Simulation summary

isolated slab with 5 metal-atom layers built from bulk P21/c HfO2 in the (111) orientation, biaxial strain ε = -1.5%, bare surfaces by r2SCAN+rVV10 (remark: not checked against measurements; the k-mesh can miss a band edge) → electron affinity from the bulk CBM, averaged over both surfaces 2.82 eV